Calculations on tetragonal LiScO2 (lithium scandate) (I41/amd) with r²SCAN yield a calculated band gap E_g of 4.52 eV.
Calculations on tetragonal Be2BaN2 (I4/mcm) with HSE06 yield a calculated band gap E_g of 2.32 eV.
With PBEsol, we obtain for trigonal Sn2Ta2C (P-3m1) a theoretical density of 11.21 g/cm³ and a density of states at the Fermi level of 0.44 per eV per atom.
With VASP (r2SCAN), we obtain for +0.3%-strained Si with B concentration 1×10¹³ cm⁻³ (remark: the next with an even envelope) a level spacing ΔE (ground to next level) of 22.2 meV.